DFT results

Compound & Space group & Case & Method & Remark & Result \\
\hline
(1 0 0)-oriented tetragonal Nb$_4$CN$_2$ surface & I4/mmm, No. 139 & slab thickness = 6.6 Å & DFT (PBE) & - & DOS within ~0.2 eV of E$_F$ 0.573 states/eV per atom \\
trigonal HfTiVN$_3$ & P3m1, No. 156 & - & DFT (PBE) & doubtful & second-order elastic constant C$_{33}$ 448.2 GPa; second-order elastic constant C$_{44}$ 194.4 GPa; Poisson's ratio from the Hill-averaged bulk and shear moduli 0.247; longitudinal acoustic velocity (polycrystalline average) 7.422 km s⁻¹; transverse elastic wave velocity in the polycrystal 4.299 km s⁻¹; θ$_D$ from elastic constants 658.0 K \\
trigonal CuAl$_3$ & P$\bar{3}$m1, No. 164 & - & DFT (PBE) & - & calculated energy band gap 0.00 eV \\
YN & - & (001)-oriented slab, thickness ≈ 12 Å, La substituted for the outermost Y & DFT-LDA & - & vacuum work function 2.19 eV \\
(0 0 1)-oriented spinel TiS$_2$ surface & - & slab thickness = 4.9 Å & DFT (PBE) & - & valence band maximum below the vacuum level 6.02 eV \\
(1 0 0)-oriented ThCr2Si2-type BaCu$_2$S$_2$ surface & - & slab thickness = 3.9 Å & DFT (PBE) & - & valence band maximum below the vacuum level 2.21 eV \\
Ir$_2$P & - & (111)-oriented slab, thickness ≈ 10 Å, Ru substituted for the outermost Ir & optB88-vdW & - & vacuum work function 4.95 eV \\
In$_6$Ga$_2$Se$_5$S$_3$ & - & two-dimensional crystal & HSE03 & - & valence band maximum below the vacuum level 6.43 eV \\
monoclinic Cu$_3$Al$_5$ & Pm, No. 6 & Ag replacing Cu (next to 9 Al and 3 Cu), 16.7% Ag doping & DFT (PBE) & - & DOS within ~0.4 eV of E$_F$ 0.332 states/eV per atom \\
(11$\bar{2}$0)-oriented trigonal Al$_3$NPAs surface & P3m1, No. 156 & slab thickness = 7.3 Å & r2SCAN meta-GGA & - & avg. NN distance r$_{NN}$ 2.100 Å; separation of the film's two opposite outermost atomic planes 6.572 Å; shortest nearest-neighbor distance 1.809 Å \\
tetragonal LuSi$_2$NbO$_8$ & I$\bar{4}$m2, No. 119 & Ga replacing Si (site 1 of 2), 1 of 6 replaced & HSE06 hybrid DFT & - & calculated maximum bandgap in the neighbourhood of the Fermi energy 3.468 eV; calculated occupied-unoccupied gap 0.000 eV; maximum spin magnetic moment on a single atom 0.222 Bohr magnetons \\
ZrSnS2TeSe & - & sheet & r2SCAN meta-GGA & doubtful & vacuum work function 5.60 eV \\